DFT results

Task: estimate the r²SCAN result for Ca3MgO4 (Cmmm).
Answer: highest infrared-active longitudinal optical mode frequency 608 cm-1

Task: estimate the r²SCAN and r²SCAN+rVV10 result for MgPSeS2 (C2/m).
Answer: highest infrared-active longitudinal optical mode frequency 593 cm-1

Task: estimate the r²SCAN result for LuBi2O4Cl (P4/mmm).
Answer: highest infrared-active longitudinal optical mode frequency 560 cm-1

Q: What does r²SCAN and HSE06 give for SrLaMgRuO6 (Pc)?
A: The highest infrared-active longitudinal optical mode frequency is 741 cm-1.

Task: estimate the r²SCAN result for MgGeP2 (I-42d).
Answer: highest infrared-active longitudinal optical mode frequency 419 cm-1

Q: What does r²SCAN and r²SCAN+rVV10 give for Sr5TeSe4 (I4/m)?
A: The highest infrared-active longitudinal optical mode frequency is 200 cm-1.

Task: estimate the r²SCAN+U and HSE06 result for Ba2CoSbO6 (I4/mmm).
Answer: highest infrared-active longitudinal optical mode frequency 723 cm-1

Task: estimate the r²SCAN result for Rh2(SeO3)3 (P6_3/m).
Answer: highest infrared-active longitudinal optical mode frequency 879 cm-1

Task: estimate the r²SCAN and r²SCAN+rVV10 result for K3AuSe2 (R-3c).
Answer: highest infrared-active longitudinal optical mode frequency 252 cm-1

Q: What does r²SCAN+U and HSE06 give for YTiO3 (Cc)?
A: The highest infrared-active longitudinal optical mode frequency is 748 cm-1.

Q: What does r²SCAN give for Sr2(PO4)I (P2_1/c)?
A: The highest infrared-active longitudinal optical mode frequency is 1119 cm-1.

Q: What does r²SCAN+U and HSE06 give for MnSb3(PO4)6 (P1)?
A: The highest infrared-active longitudinal optical mode frequency is 1282 cm-1.

Task: estimate the r²SCAN result for KNaLaNbO5 (P4/nmm).
Answer: highest infrared-active longitudinal optical mode frequency 856 cm-1

Task: estimate the r²SCAN result for lanthanum tantalate (P2/c).
Answer: highest infrared-active longitudinal optical mode frequency 817 cm-1

Task: estimate the r²SCAN result for Ba7Ti(BO3)6 (R-3).
Answer: highest infrared-active longitudinal optical mode frequency 1348 cm-1

Task: estimate the r²SCAN and r²SCAN+rVV10 result for C10H12O14Y2 (P-1).
Answer: highest infrared-active longitudinal optical mode frequency 3505 cm-1

Q: What does r²SCAN+U and PBEsol+U give for AlW3O8 (P-1)?
A: The highest infrared-active longitudinal optical mode frequency is 837 cm-1.

Task: estimate the r²SCAN result for neodymium disulfide (P2_1/c).
Answer: highest infrared-active longitudinal optical mode frequency 306 cm-1

Task: estimate the r²SCAN+U and HSE06 result for Ba6Mn5O16 (Cmce).
Answer: highest infrared-active longitudinal optical mode frequency 752 cm-1

Q: What does PBEsol+U give for BaMnF4 (Cmc21)?
A: The highest infrared-active longitudinal optical mode frequency is 459 cm-1.

Q: What does r²SCAN and r²SCAN+rVV10 give for NaBaP (P-62m)?
A: The highest infrared-active longitudinal optical mode frequency is 262 cm-1.

Q: What does r²SCAN give for MgCdSi2As4 (I-4)?
A: The highest infrared-active longitudinal optical mode frequency is 407 cm-1.

Task: estimate the r²SCAN and r²SCAN+rVV10 result for Sr12Bi4PN3 (Im-3m) (remark: has imaginary modes).
Answer: highest infrared-active longitudinal optical mode frequency 430 cm-1

Task: estimate the r²SCAN result for CaHfGeO5 (C2/c) (remark: has imaginary modes).
Answer: highest infrared-active longitudinal optical mode frequency 843 cm-1

Task: estimate the r²SCAN result for CAS2 (P-3c1).
Answer: highest infrared-active longitudinal optical mode frequency 1275 cm-1

Task: estimate the r²SCAN result for YSc5N6 (C2/m).
Answer: highest infrared-active longitudinal optical mode frequency 647 cm-1

Q: What does r²SCAN and HSE06 give for CsRe(H3PO4)(HPO4)2 (P-1)?
A: The highest infrared-active longitudinal optical mode frequency is 3344 cm-1.

Q: What does r²SCAN and r²SCAN+rVV10 give for Hg3Te2Br2 (I213)?
A: The highest infrared-active longitudinal optical mode frequency is 183 cm-1.

Task: estimate the r²SCAN+U and HSE06 result for monoclinic sodium hexafluorovanadate(III).
Answer: highest infrared-active longitudinal optical mode frequency 611 cm-1

Q: What does r²SCAN+rVV10 and HSE06 give for C6H8MnO4S2 (P2_12_12)?
A: The highest infrared-active longitudinal optical mode frequency is 3093 cm-1.

Q: What does r²SCAN give for VRhSn (F-43m)?
A: The highest infrared-active longitudinal optical mode frequency is 270 cm-1.

Task: estimate the r²SCAN and r²SCAN+rVV10 result for barium hypophosphite (Ccce).
Answer: highest infrared-active longitudinal optical mode frequency 2429 cm-1